Within HSE06@PBE, the (001) face of PdF2-type magnesium difluoride (7.4 Å thick) is found to have an ionisation energy of 10.0 eV. Within HSEsol, the (100) face of CuRbTe (P4/nmm, #129) (9.4 Å thick) is found to have an ionisation energy of 3.5 eV.